* cubic LiF (100) grown on cubic BaSnO$_3$ (110), coincidence cell 4: r2SCAN+rVV10 work of separation 0.547 J/m², shortest distance across 1.86 Å, interface dipole -1.17 eV
* cubic K$_2$Pt (110)/cubic Ca$_2$Ta$_2$O$_7$ (110) heterointerface: r2SCAN+rVV10 with HSE06 band edges valence offset (film less substrate) 2.10 eV, conduction offset (film less substrate) 0.214 eV
* orthorhombic VB (111) grown on cubic Cu (111), coincidence cell 4: r2SCAN+rVV10 work of separation 3.43 J/m², shortest distance across 2.03 Å, contact potential -0.312 eV
* Ge/GaP heterostructure, strained to GaAs$_{0.5}$P$_{0.5}$ (110): HSE06 + SOC (remark: this method failed a lab check: barrier for electrons) electron barrier from the first layer into the second 0.411 eV [experiment: the interface of Ge with GaP: conduction band offset 0.77 eV (GaP's edge is the higher, (110) face, amorphous Ge on GaP(110), photoemission)]
* tetragonal MoB (001) grown on W (100) [Im-3m], coincidence cell 3: r2SCAN+rVV10 work of separation 5.82 J/m², shortest distance across 2.18 Å, contact potential 0.341 eV
* cubic ScAl$_3$ (100) grown on monoclinic HfSe$_3$ (001): r2SCAN+rVV10 shortest distance across 2.65 Å, interface dipole -1.13 eV
* Pmn21 WTe2(001) on Fm-3m Ag(111): r2SCAN+rVV10 work of separation 0.844 J/m², shortest distance across 2.70 Å, contact potential 0.225 eV
* P63/mmc LaSeF(0001) on F-43m InAs(111)A: r2SCAN+rVV10 with HSE06 band edges valence offset (film less substrate) -0.610 eV, conduction offset (film less substrate) 1.55 eV
* bilayer with BiClTe on top of TiNBr: r2SCAN+rVV10 binding energy 10.5 meV/Å², spacing 3.61 Å, interface dipole 0.0144 eV
* GeS monolayer on a Pd (111) electrode: r2SCAN+rVV10 with HSE06 band edges (remark: this method failed a lab check: a barrier's change between two contacts, against spectra) electron barrier 1.03 eV, hole barrier 1.36 eV
* monoclinic V$_2$O$_5$ (001)/cubic SnF$_3$ (111) heterointerface: r2SCAN+rVV10 with HSE06 band edges valence offset (film less substrate) -2.03 eV, conduction offset (film less substrate) -3.17 eV
* orthorhombic BaPbO$_3$ (100) grown on cubic BaF$_2$ (110), coincidence cell 2: r2SCAN+rVV10 work of separation 0.599 J/m², shortest distance across 2.58 Å, interface dipole 1.97 eV